Computed values

| crystal | space group | functional | calculated E_gap [eV] |
|---|---|---|---|
| Sc2AlGaW2O12 | P-3 | DD-r2SCANH | 4.30 |